Simulation summary

Within rev-vdW-DF2//r2SCAN+rVV10, the reaction 1/2 Cl2(g) → Cl(surface) on Cl/4H-SiC(11-20) at 18.6 Cl per nm², starting from the bare surface (1.07 nm² slab cell) (remark: r2SCAN+rVV10 missed its lab check on metals; a rebuilt layer, which a real surface needn't reach) is found to have an average ΔE of reaction over the coverage range from zero to the present coverage of -1.45 eV and an average reaction energy from 14.9 per nm² to this coverage of -0.18 eV.